GaB₃As₃Sb (P3m1, no. 156) was studied in GGA-PBEsol, where its lowest zone-center optical phonon frequency (negative if imaginary) equals 60.94 cm-1. Within MS-B86bl, Ti₃Pt (Pm3̄n, no. 223) ((111) biaxial strain, ε = -2%) is found to have a DOS near EF (about ±0.2 eV) of 1.149 states/eV per atom, an energy difference ΔE with respect to the unstrained lattice of 10.72 meV/atom and an average in-plane stress (tensile positive) of -5.208 GPa. Within GGA-PBEsol, SrCaSi (F-43m) (remark: without LO-TO splitting) is found to have a top zone-centre optical mode of 200 cm-1. In₂Ga₂N₃Sb (R3m, no. 160) was studied in HSE12, where its volume per atom equals 17.0 Å³/atom. HfAlC₂ (P4/mmm, no. 123) (uniaxial strain ∥ [001]: +1.2%) was studied in r²SCAN, where its cell length a equals 3.192 Å, its c-axis lattice parameter equals 4.510 Å, its crystallographic density Dx equals 8.292 g/cc, its mean distance to the closest neighbouring atom equals 2.255 Å, its shortest C nearest-neighbour distance equals 2.255 Å and its distance from C to its farthest first-shell neighbor equals 2.257 Å. Al₅NP₃Sb (Cm, no. 8) was studied in r²SCAN, where its formation energy from the elements equals -0.62 eV/atom. InGaAl₃N₅ (Imm2, no. 44) was studied in GGA-PBEsol, where its me* equals 0.24 m_e. Within HSE06+D3, alpha-oxygen (O) (at 4.5 GPa) is found to have a volume change of -29.63 %. chalcopyrite silver aluminum diselenide (I4̄2d, no. 122) was studied in r²SCAN (remark: doubtful: two programs disagree under PBEsol), where its average κL at 300 K equals 0.938 W/(m K), its κ_lat ⊥ c at 300 K equals 1.001 W/(m K) and its average κL at 300 K (isotopically pure) equals 0.942 W/(m K). Within GGA-PBEsol, ScPtCuIn (F4̄3m, no. 216) (remark: without LO-TO splitting) is found to have a top zone-centre optical mode of 227 cm-1. CdHg₃ZnS₅ (R3m, no. 160) (at 0.5 GPa) was studied in HSE, where its calculated lowest direct band-gap energy E_dir equals 0.933 eV. Sn7Si9 (R3m) was studied in LDA (remark: doubtful: it includes the strain energy of another functional's geometry), where its formation energy from the elements equals 0.18 eV/atom. IrRhCdAl (F4̄3m, no. 216) was studied in HSE, where its incompressibility equals 201 GPa. Within N12-SX, Cu₃Ni (Fm3̄m, no. 225) is found to have a DOS near EF (about ±0.2 eV) of 0.266 states/eV per atom and a Fermi velocity averaged over the Fermi surface of 8.550 10⁵ m/s. Within r²SCAN, BeCdSeTe (Pmm2) is found to have a volume per atom of 25.4 Å³/atom. Within WC, ReFeB₂ (Amm2, no. 38) is found to have a DOS near EF (about ±0.2 eV) of 0.627 states/eV per atom, a Fermi velocity averaged over the Fermi surface of 3.280 10⁵ m/s, a spin polarisation near the Fermi level of -38.77 % and a highest spin moment of any atom of 1.463 μ_B.